Computed values

crystal  space group  system  functional  remark  result
aqueous Al-N bond-breaking reaction between H3PO4 and the [Al(OH)3-NH2]⁻ cluster model of AlN in caustic solution  -  pathway with the entering group first bound to the metal, at 1 M etchant with 3 more explicit waters  PBE0-D3(BJ)/SMD//B3LYP-D4  this method missed its lab check; the metal has fewer neighbors than in many solids, so may react far more easily than its film; the metal may hold too few waters; ωB97M-V's barriers on metals are below measured ones  Gibbs free energy barrier at 25 °C (largest rise from the reactants or any preceding minimum) 22.6 kJ/mol; log10(k_Eyring/s⁻¹) per bond at 25 °C with 1 mol/L etchant 8.8
substitutional S on Ru sites at the RuAl(110)/TaN(0001) interface (WC-type TaN, Ta-terminated)  -  Γ = 1/1.51 atoms/nm², 6:10 interface supercell, twisted by 24.7°, TaN lattice strained 1.6% and -0.5%  DFT (PBEsol)  not checked against measurements; an idealized interface, with no sites tried inside the TaN; the solute relaxes over 1 Å off that site  ΔE_seg for the lowest-energy segregation site, bulk RuAl substitutional reference (negative = attractive) -1.46 eV
bare Mo(110)  -  reaction MoO2Cl2 → MoO2Cl* + Cl* at a full inhibitor layer of butylamine (bound by BuNH2 → C4H10N* + ½ H2; 5.9 per nm²), 1.54 nm² cell  r2SCAN+rVV10  not checked against measurements; the inhibitors move aside, over an unknown barrier; the top may be a constrained point on the way into the layer  transition-state energy referenced to the reactants at infinite separation 1.24 eV
single Ru adatom at a close-packed step of fcc Co(100)  -  -  r2SCAN+rVV10  the adatom is metastable, as it's lower once it enters or rearranges the surface  total-energy difference, adatom at the base of the step minus adatom on the terrace -0.653 eV
amorphous InGaZnO4 of low density (4.75 g/cm³)  -  O atom (bonded to 3 Ga at 1.85 to 1.93 Å), defect-free, quenched sample 2  r2SCAN with semicore states  such values missed their lab check; a learned potential made the glass  ¹⁷O QCC (C_Q) 5.21 MHz
vacuum-separated ZrO2 (001) slab containing 8 cation planes and constructed from the non-centrosymmetric orthorhombic structure (space group Pca2_1)  -  polar axis: c, supercell: 1×2, negative-to-positive face transfer: 1 O²⁻ per 53 Å²  r2SCAN+rVV10  not checked against measurements; the k-mesh can miss a band edge  ionisation energy of the positively polarised face 7.36 eV; IP (P⁻ surface) 7.49 eV; electron affinity of the positive polar surface 4.04 eV; electron affinity (negative polarization face) 4.17 eV; calculated band gap Eg (counting any surface states) 3.32 eV
TiSi2(111) surface reaction SiH4* → SiH3* + H* (C54 structure, Si-terminated slab, 17.6 at./nm² of preadsorbed Ti)  -  cell cross-section 1.36 nm^2  optB88-vdW//rev-vdW-DF2  the same calculation in rev-vdW-DF2 missed its lab check on clean surfaces' barriers; the program warned about an electronic state; the saddle is mainly another motion than the bond's breaking; the clean surface's value is doubtful; it binds differently on the clean surface  coverage-induced shift of the transition-state energy from its clean-surface value, both relative to the gas phase -0.17 eV
a-HfO2 slab with 6.7 surface OH per nm²  -  MoO2Cl2 adsorbed on a full inhibitor layer of 3-hexyne (bound by hexyne + H* → C6H11*; 2.5 per nm²), simulation cell cross-section 1.19 nm²  transition-state theory on optB88-vdW//r2SCAN+rVV10  not checked against measurements; one patch of a glass that a learned potential made; with estimated vibrations  log10 k_des (k_des in s⁻¹) for desorption of the intact molecule at 250 °C 12.9
gaseous MgBr2⁻  -  doublet, anion of: magnesium dibromide  ωB97X-D3(BJ)  -  Hirshfeld charge q(Mg) 0.01 e; Hirshfeld charge q(Br) per atom -0.51 e; unpaired spin population on magnesium from Hirshfeld analysis 0.86; spin population (Hirshfeld) of each bromine atom 0.07
Si(100)-(2×1), with one H on each dimer atom versus amorphous SiO2 with 4.1 OH per nm²  -  initial uptake of SiCl4 with no inhibitor, precursor at 10 Pa  transition-state theory on optB88-vdW//r2SCAN+rVV10 (no better than guessing on published processes)  r2SCAN+rVV10 missed its lab check on sticking probabilities; first steps on ideal surfaces, not a film's selectivity; one patch of a glass that a learned potential made; the limits are for a further step that takes 1 s or no time; the reference surface relaxed to a lower form; the slab has a lower form; this approach missed its lab check on selectivity; uptake on H-terminated Si may be too high  lower bound on log10 of the ratio of the uptake rate on H-terminated Si to that on SiO2 at 400 °C -6.4; lower bound on log10 of the ratio of the uptake rate on H-terminated Si to that on SiO2 at 500 °C -5.4; lower bound on log10 of the ratio of the uptake rate on H-terminated Si to that on SiO2 at 600 °C -4.7; upper limit of log10 selectivity (ratio of uptake rates) for H-terminated Si over SiO2 at 400 °C -4.3; upper limit of log10 selectivity (ratio of uptake rates) for H-terminated Si over SiO2 at 500 °C -3.7; upper limit of log10 selectivity (ratio of uptake rates) for H-terminated Si over SiO2 at 600 °C -3.1
t-phase HfO2 (P42/nmc) with 3.12% Ba (cation-site basis) and 1.56% compensating O vacancies (O-site basis)  -  in-plane lattice fixed to the polar phase's (001) plane at 0% biaxial strain, most stable orientation of this phase, one Hf31BaO63 special quasirandom structure  DFT (PBEsol)  the same calculation in r2SCAN+rVV10 missed its lab check; the tetragonal cell is distorted, and is tetragonal only on average  average clamped static dielectric constant 32.0; static permittivity normal to the film at fixed strain, with its fourfold axis in the film's plane 34.8; minimum principal value of the static relative permittivity tensor at fixed strain 25.5; second-largest principal static permittivity at constant strain 34.0; highest principal static k value at fixed strain 36.6
vacancy-compensated Si-doped rocksalt GaN (Si on 12.5% and vacancies on 4.17% of all cation sites)  -  unstressed, disorder represented by a single Ga40Si6N48 quasirandom cell  r2SCAN meta-GGA  the same calculation in r2SCAN+rVV10 missed its lab check  energy difference from the wurtzite phase, E − E_wurtzite 841.2 meV per formula unit
Si–C cleavage reaction SiF3–CH3 + H2O in aqueous solution (ethylenediamine-assisted, cluster model of low-k OSG)  -  associative pathway, 3 additional explicit waters, etchant concentration 1 mol/L  ωB97M-V/C-PCM//B3LYP-D4  this method missed its lab check; the change with temperature is unreliable  log10(k_Eyring/s⁻¹) per bond at 80 °C with 1 mol/L etchant -8.2
α-Si3N4  -  substitutional Au impurity at the Si site, Wyckoff 6c, CN = 4 (N), d_avg = 1.74 Å  HSE06 hybrid DFT  -  closest gold–nitrogen distance, charge state +3 2.11 Å; displacement of Au from the lattice site in charge state +3 1.57 Å; closest gold–nitrogen distance, charge state +1 1.87 Å; displacement of Au from the lattice site in charge state +1 0.36 Å; closest gold–nitrogen distance, charge state 0 1.97 Å; displacement of Au from the lattice site in charge state 0 0.35 Å
reaction Ru(Cp)* → Ru(cyclo[CCHCHCHCH])* + H* on Ru(0001) precovered with 3.9 O per nm²  -  cell cross-section 1.02 nm^2  harmonic transition-state theory on rev-vdW-DF2  this method missed its lab check on clean surfaces' barriers  200 °C forward rate constant, log10(k/s⁻¹) 3.3; 300 °C forward rate constant, log10(k/s⁻¹) 4.8; 400 °C forward rate constant, log10(k/s⁻¹) 5.9; lg(k_rev/s⁻¹) at 300 °C, site-normalised, unit coverages 9.4
the gas-phase ion-pair formation e⁻ + WS → W⁺ + S⁻ + e⁻  -  -  ωB97M-V//ωB97X-D3(BJ)  not checked against measurements; a ground state's spin is unsure  thermodynamic threshold energy at 0 K 10.54 eV
gaseous ZrF3  -  name: zirconium trifluoride  PBE0-D3(BJ)//ωB97X-D3(BJ)  -  vertical ionization energy 8.24 eV
wurtzite AlN with 33.3% In on the cation sublattice  -  (0001) monodomain film, in-plane biaxial strain -3%, a single quasi-random Al32In16N48 configuration  r2SCAN+rVV10  -  frozen-ion piezoelectric stress coefficient e33 -0.72 C/m²; e33 (internal-strain contribution) 1.58 C/m²; clamped-ion component C33 of the elastic tensor 479 GPa
Ti(HBr)(NH2)(ads) on TiN(100) with N/Ti termination  -  -  rev-vdW-DF2  some starts fell apart, so it may be short-lived  total net Bader charge summed over the adsorbate atoms 0.05 e; ΔΦ_ads at an area of 1.07 nm² per adsorbate 0.34 eV; highest-frequency harmonic mode of the adsorbate 3436 cm⁻¹
hexagonal TaSi2  P6222  Ta_Si–V_Si defect complex  r2SCAN meta-GGA  not checked against measurements  binding energy for Si vacancy and Ta on Si's site (positive = bound) 1.44 eV
amorphous InZnO_x (In/Zn = 1/1)  -  In atom (bonded to 5 O; 3.13 Å from the defect) at an O vacancy holding two H (charge +2; as one H on metal and a hydroxyl; the missing O was bonded to 3 In and 1 Zn; nearest metals Zn at 1.9 Å, In at 2.2 Å, In at 2.2 Å, In at 2.7 Å and Zn at 3.3 Å)  r2SCAN meta-GGA  not checked against measurements; a learned potential made the glass; the structure isn't a minimum in HSE06; without the cell's charged background, about 0.2 eV higher per unit of positive charge; with the core hole its sign may differ  initial-state In 1s core-level shift (CLS) from the mean In binding energy in the defect-free film -0.30 eV; initial-state In 1s core-level shift (CLS) from the same atom's binding energy in the pristine structure 0.04 eV
reaction BC* → B* + C* on Al/Ir-terminated IrAl(110)  -  -  r2SCAN+rVV10//rev-vdW-DF2  the same calculation in rev-vdW-DF2 missed its lab check  intrinsic activation energy of the surface step, from the adsorbed reactant 1.30 eV
thermal ALD of Ir on Ir(111) from Ir(Me-amd)(CO)2, then O3  -  doses: 10 Pa for 2 s then 100 Pa for 10 s, with 5 s purges, Me-amd: N,N'-dimethylacetamidinate  a mean-field microkinetic model on rev-vdW-DF2 (worse than guessing on published processes)  this model missed its lab check; the model has no sink for the precursor's carbon, so any that stays limits growth; no sign that the precursor is stable; saturation is unsure, as dense layers rebuild the surface; rests on which adsorbates are assumed to crowd each other; the precursor may go on decomposing, so the real window may end far lower; the film may be impure; by-products leave only because the model's crowding weakens their binding; near this end, the outcome rests on a by-product's vapour pressure, which is very unsure  high-temperature end of the ALD window for a scan from 50 to 400 °C 300 °C
sinoite (Si2N2O)  -  N monovacancy, charge +2, spin 1/2, about C1 symmetry, nucleus: Si with 1 O at 1.59 Å and 2 N at 1.68 to 1.69 Å, 3.09 Å from the atom with the most spin  DD-PBE0 on HSE06 geometries  this charge is never the stable one  net unpaired spin inside the atomic Voronoi polyhedron 0.277 electrons